Computed values

Task: estimate the DFT-r2SCAN result for BaPdBr6 [R-3] (element: Br).
Answer: principal EFG component Vzz at Br 54.25 10²¹ V/m², field-gradient asymmetry (Vxx − Vyy)/Vzz at the Br nucleus 0.23, ⁷⁹Br nuclear quadrupole coupling constant 404.9 MHz and pure quadrupole resonance frequency of Br-79 204.2 MHz

Task: estimate the r²SCAN+rVV10 result for potassium bromate [#160].
Answer: principal EFG component Vzz at Br -46.52 10²¹ V/m², field-gradient asymmetry (Vxx − Vyy)/Vzz at the Br nucleus 0.00, pure quadrupole resonance frequency of Br-79 173.6 MHz and ⁷⁹Br nuclear quadrupole coupling constant 347.2 MHz

Task: estimate the r²SCAN+rVV10 result for CsPd₂Br₆Cl₃ [#187].
Answer: principal EFG component Vzz at Br 78.88 10²¹ V/m², field-gradient asymmetry (Vxx − Vyy)/Vzz at the Br nucleus 0.02, pure quadrupole resonance frequency of Br-79 294.4 MHz and ⁷⁹Br nuclear quadrupole coupling constant 588.76 MHz

Task: estimate the r²SCAN+rVV10 result for Bi2BrF7 [Imm2].
Answer: principal EFG component Vzz at Br 165.53 10²¹ V/m², field-gradient asymmetry (Vxx − Vyy)/Vzz at the Br nucleus 0.03, pure quadrupole resonance frequency of Br-79 617.9 MHz and ⁷⁹Br nuclear quadrupole coupling constant 1235.6 MHz

Task: estimate the r²SCAN+rVV10 result for tetragonal BiOBr [P4/nmm].
Answer: principal EFG component Vzz at Br -5.19 10²¹ V/m², field-gradient asymmetry (Vxx − Vyy)/Vzz at the Br nucleus 0.00, pure quadrupole resonance frequency of Br-79 19.4 MHz and ⁷⁹Br nuclear quadrupole coupling constant 38.70 MHz